First-principles data

formula & symmetry & case & method & density of electronic states g(E) within roughly 0.2 eV on either side of the Fermi level [states/eV per atom] \\
\hline
monoclinic Ru$_3$Rh$_2$ & C2/m & +6.75% shear strain between [001] and [010] & DFT-PBEsol & 1.022 \\